First-principles data

## CuCdZnF₆ [C2/c]
r²SCAN+U results
nearest-neighbour bond length d(Cu–F): 1.90 Å
nearest-neighbour bond length d(Zn–F): 2.00 Å
nearest-neighbour bond length d(Cd–F): 2.22 Å

## YNi2Ge2 [P4/nmm]
DFT (r2SCAN) results
nearest-neighbour bond length d(Ni–Ge): 2.34 Å
nearest-neighbour bond length d(Y–Ge): 3.08 Å

## HfTi₂AlN [P4/mmm]
DFT (r2SCAN) results
nearest-neighbour bond length d(Ti–N): 2.04 Å
nearest-neighbour bond length d(Hf–N): 2.24 Å
nearest-neighbour bond length d(Hf–Al): 2.89 Å

## V₂ReRu [P4/mmm]
DFT (r2SCAN) results
nearest-neighbour bond length d(V–Re): 2.59 Å
nearest-neighbour bond length d(V–Ru): 2.61 Å

## NaAg₂BiO₄ [P4/nmm]
DFT (r2SCAN) results
nearest-neighbour bond length d(Ag–O): 2.12 Å
nearest-neighbour bond length d(Bi–O): 2.20 Å
nearest-neighbour bond length d(Na–O): 2.34 Å

## NiRhO₄ [P2/m]
r²SCAN+U results
nearest-neighbour bond length d(Rh–O): 1.89 Å
nearest-neighbour bond length d(Ni–O): 1.90 Å

## Na₃AlS₃ [P2₁/c]
DFT (r2SCAN) results
nearest-neighbour bond length d(Al–S): 2.20 Å
nearest-neighbour bond length d(Na–S): 2.75 Å

## V₂Ni₉As [P4/mmm]
DFT (r2SCAN) results
nearest-neighbour bond length d(V–Ni): 2.45 Å
closest Ni–Ni contact distance: 2.48 Å
nearest-neighbour bond length d(Ni–As): 2.49 Å

## PrNdS2F2 [P4mm]
DFT (r2SCAN) results
nearest-neighbour bond length d(Nd–F): 2.53 Å
nearest-neighbour bond length d(Pr–F): 2.55 Å
nearest-neighbour bond length d(Nd–S): 2.91 Å

## GaCrVO₆ [P4₂nm]
r²SCAN+U results
nearest-neighbour bond length d(V–O): 1.79 Å
nearest-neighbour bond length d(Cr–O): 1.88 Å
nearest-neighbour bond length d(Ga–O): 1.94 Å

## Li₂Ni₃Ge₂ [R3̄m]
DFT (r2SCAN) results
nearest-neighbour bond length d(Ni–Ge): 2.32 Å
closest Ni–Ni contact distance: 2.53 Å
closest Li–Li contact distance: 2.60 Å

## CaZn₁₀In [Pmmm]
DFT (r2SCAN) results
closest Zn–Zn contact distance: 2.53 Å
nearest-neighbour bond length d(Zn–In): 2.89 Å
nearest-neighbour bond length d(Ca–Zn): 3.12 Å

## Ca₂Pd₅Au₂In [P4/mbm]
DFT (r2SCAN) results
nearest-neighbour bond length d(Pd–Au): 2.69 Å
nearest-neighbour bond length d(Ca–Au): 2.76 Å
nearest-neighbour bond length d(Pd–In): 2.84 Å

## BaHgIn₃ [I4mm]
DFT (r2SCAN) results
nearest-neighbour bond length d(Hg–In): 2.81 Å
nearest-neighbour bond length d(Ba–Hg): 3.72 Å

## Ag2Te3 [Immm]
r²SCAN+rVV10 results
nearest-neighbour bond length d(Ag–Te): 2.76 Å

## KAtF₂ [R3̄m]
DFT (r2SCAN) results
nearest-neighbour bond length d(At–F): 2.20 Å
nearest-neighbour bond length d(K–F): 2.73 Å

## Zr₅Pb₃Ge [P6₃/mcm]
DFT (r2SCAN) results
nearest-neighbour bond length d(Zr–Ge): 2.73 Å
closest Zr–Zr contact distance: 2.98 Å
nearest-neighbour bond length d(Zr–Pb): 3.05 Å

## CoNiP6 [C2/m]
DFT (r2SCAN) results
nearest-neighbour bond length d(Co–P): 2.22 Å
closest P–P contact distance: 2.23 Å
nearest-neighbour bond length d(Ni–P): 2.25 Å

## Li2YScPd2Sn2 [P-4m2]
DFT (r2SCAN) results
nearest-neighbour bond length d(Li–Sc): 2.81 Å
nearest-neighbour bond length d(Li–Sn): 2.81 Å
nearest-neighbour bond length d(Pd–Sn): 2.81 Å
nearest-neighbour bond length d(Sc–Pd): 2.81 Å
nearest-neighbour bond length d(Y–Pd): 2.92 Å

## CaPdSi₃ [I4mm]
DFT (r2SCAN) results
nearest-neighbour bond length d(Pd–Si): 2.40 Å
nearest-neighbour bond length d(Ca–Si): 3.14 Å

## SmSBr [Pmmn]
r²SCAN+rVV10 results
nearest-neighbour bond length d(Sm–S): 2.77 Å
nearest-neighbour bond length d(Sm–Br): 2.87 Å

## Fe7Zn [Fm-3m]
DFT (r2SCAN) results
closest Fe–Fe contact distance: 2.58 Å
nearest-neighbour bond length d(Fe–Zn): 2.58 Å

## KLaVS₄ [P1̄]
r²SCAN+rVV10 results
nearest-neighbour bond length d(V–S): 2.17 Å
nearest-neighbour bond length d(La–S): 2.92 Å
nearest-neighbour bond length d(K–S): 3.21 Å

## MgFeScO₄ [Imma]
r²SCAN+U results
nearest-neighbour bond length d(Fe–O): 1.91 Å
nearest-neighbour bond length d(Mg–O): 2.09 Å
nearest-neighbour bond length d(Sc–O): 2.09 Å